Formula; Space group; Case; Functional; Strain normal to the (0001) plane [%]
Ge1 Hf1 O6 Zn2; R3, no. 146; biaxially strained by +0.8% in the (0001) plane; DFT (PBEsol); -0.709
S4 V1 W1; P6̄m2, no. 187; biaxially strained by -1% in the (0001) plane; PBE+D3(BJ); 0.275